crystal & symmetry & theory & remark & result \\
\hline
Al2Ga2TcRe3Si4(112) slab & P4mm & DFT (r2SCAN) & may be polar & surface energy 2.40 J/m2 \\
PbY7N7 & P4/mmm & DFT (r2SCAN) & - & energy of formation -1.76 eV/atom \\
AgLi5As2 & I-42d & r2SCAN+rVV10 & - & net moment 0.00 μB/atom \\
ZnPb15S32 & C2 & hybrid DFT (HSE06) & - & density 6.11 g/cm³; energy above competing phases 88 meV/atom \\
Sr4InAs3Te & Pbam & hybrid DFT (HSE06) & - & computed band gap 1.53 eV \\
ZrHf2Sc2Si3 & Cmcm & DFT (r2SCAN) & - & energy of formation -0.80 eV/atom \\
double perovskite calcium magnesium tungstate & - & HSE06, of the electrons alone, at long wavelengths & - & birefringence 0.024; refractive index 1.961 \\
ZrPbCa2O6(001) slab & P-1 & DFT (r2SCAN) & - & surface energy 0.97 J/m2 \\
AcB3O6 & R-3c & r2SCAN+rVV10 & - & density 4.85 g/cm³; cohesive energy 6.93 eV/atom \\
In5Ga3N8 & P-4 & DFT (r2SCAN) & - & shear modulus 72 GPa; Young's modulus 187 GPa \\
CuLuO2(01-12) slab & R-3m & DFT (r2SCAN) & - & surface energy 0.86 J/m2 \\
TaCs3O4 & Pmmn & r2SCAN+rVV10 & - & energy of formation -2.47 eV/atom \\
Au2LuCsSb2 & P63/mmc & DFT (r2SCAN) & - & density 8.70 g/cm³; energy above competing phases -29 meV/atom; cohesive energy 3.57 eV/atom; states at Fermi level 0.21 per eV per atom \\
AlRu4TiScSi & P4/mmm & DFT (r2SCAN) & - & net moment 0.00 μB/atom \\
IrKO4 & I41/a & DFT (r2SCAN) & the crystal is unstable & energy to give off O2 -1.17 eV per molecule \\
RhNi4(101) slab & I4/m & DFT (r2SCAN) & - & work function 4.53 eV \\